Calculated properties

## a-InGaZnO4 cooled at a rate of 3 × 10¹² K/s, O atom (bonded to 2 In and 1 Ga; 3.92 Å from the defect) at interstitial H (charge -1; as H on metal; nearest metals Zn at 1.7 Å, In at 2.0 Å, Ga at 2.4 Å, Zn at 3.0 Å and Ga at 3.1 Å)
LAK on r2SCAN geometries results
remark: such values missed their lab check; a learned potential made the glass; usually not the lowest form at this charge; the sign means little, as η is near 1
electric quadrupole coupling constant C_Q of the O-17 nucleus: -4.13 MHz

## Si–Cd pair (neutral atoms, isolated), different orbitals for different spins, lowest state found
scalar-relativistic r2SCAN results
net unpaired electron count at an internuclear distance of 1.8 Å: 2
net unpaired electron count at an internuclear distance of 2 Å: 2
net unpaired electron count at an internuclear distance of 2.2 Å: 2
net unpaired electron count at an internuclear distance of 2.4 Å: 2

## vacuum-separated HfO2 (100) slab containing 6 cation planes and constructed from the non-centrosymmetric orthorhombic structure (space group Pca2_1), c as the polar axis, uptake of 1 HF per surface in a 25 Å² cell
r2SCAN+rVV10 results
remark: not checked against measurements
surface stress along the 5.01 Å cell edge (tensile positive): 0.23 N/m
surface stress perpendicular to the 5.01 Å cell edge (tensile positive): 0.06 N/m
shear surface stress along the 5.01 Å cell edge (absolute value): 2.28 N/m

## amorphous SiO2 (4.1 OH/nm²), etch step (*O)SiF3 + HCl(g) → *OH + SiClF3(g) (HCl breaking the last Si-O back bond; once the site has reacted with 1 HF), site with one Si atom initially bonded to three F (1.56, 1.57, 1.57 Å) and one O (1.59 Å), 1.45 nm² surface cell
HSE06-D3(BJ)//r2SCAN+rVV10 results
remark: not checked against measurements; one patch of a glass that a learned potential made; one site of one small amorphous model; the surface is metastable, as it has a lower form
E_ads before reaction (negative = bound): -0.34 eV
ΔE_rxn (separated reactants → separated products): 0.42 eV
reaction energy from the separated reactants to the separated products, at the best site found: 0.37 eV
reaction energy before product desorption, relative to the separated reactants: 0.03 eV
energy to desorb the gaseous product: 0.39 eV